DFT results

Zr2RuSi2 (P4/mbm) by r2SCAN → formation energy -0.96 eV per atom
BaZn2Sn2 (P4/nmm) by r2SCAN → highest vibration at Γ, without the longitudinal shift 182 cm⁻¹, lowest optical vibration 13 cm⁻¹, frequency of Ba in step with its own copies 80 cm⁻¹